Calculated properties

With r2SCAN+rVV10, we obtain for the reaction O-H* + MoO2(acac)2 → O-MoO(OH)(acac)2* (MoO2(acac)2 = bis(acetylacetonato)dioxomolybdenum) on amorphous TiO2 with 4.1 OH/nm² (lateral cell area: 1.46 nm²) (remark: one patch of a glass that a learned potential made) a Bader charge of the reacting H atom at the transition state of 0.62 e and a Bader charge of the reacting Mo atom at the transition state of 2.79 e.